Computed values

Q: What does MACE-MPA-0 (machine-learned potential) give for Ta$_6$VC$_7$ (tantalum vanadium carbide) in R$\bar{3}$m?
A: The Voigt–Reuss–Hill shear modulus is 208.2 GPa, the Young's modulus (Voigt–Reuss–Hill average) is 523.4 GPa, the C$_{11}$ is 630.7 GPa, the C$_{12}$ is 212.4 GPa, the C$_{13}$ is 239.2 GPa and the C$_{33}$ is 586.8 GPa.

Q: What does LDA give for Hf2AlB6 in P6/mmm?
A: The DOS within ~0.2 eV of E$_F$ is 0.145 states/eV per atom.

Q: What does SevenNet-l3i5 (machine-learned potential) give for AgSbO$_2$ in P2$_1$/m?
A: The θ$_D$ from the mean sound velocity is 166.6 K.

Task: estimate the DD-r2SCANH result for ordered Cs$_{1.5}$KLi$_{0.5}$Bi in R$\bar{3}$m.
Answer: calculated bandgap energy 1.48 eV

Q: What does r2SCAN+rVV10 give for the (110) face of Ta-W-Cr compound TaWCr$_2$ in Fm$\bar{3}$m (8.6 Å slab)?
A: The DOS within ~0.2 eV of E$_F$ is 0.881 states/eV per atom.

Q: What does HISS give for ordered Cd$_{0.5}$Zn$_{0.5}$S$_{0.75}$Se$_{0.25}$ in R3m?
A: The m$_e$* is 0.18 m_e.

Task: estimate the PBEsol result for Li$_{\mathrm{Cu}}$ in ZrCuSi$_2$ (zirconium copper silicide) in P4/nmm (sublattice concentration 1/8).
Answer: a-axis lattice constant 3.674 Å, c lattice constant 8.993 Å, avg. dopant–NN distance (8 neighbors) 2.504 Å and change in average atomic volume 0.126 %

Task: estimate the HSE06 result for the Ca-La-Au compound CaLa$_4$Au$_5$ in P4/mmm.
Answer: DOS within ~0.2 eV of E$_F$ 0.593 states/eV per atom